Simulation summary

## BaCu2Ga2 (I4/mmm, no. 139)
PBEsol results
volume: 19.8 Å³ per atom

## Mg2GaBiO6 (R3, no. 146), -4.5% equibiaxial strain in (10-10)
r²SCAN results
volume: 10.3 Å³ per atom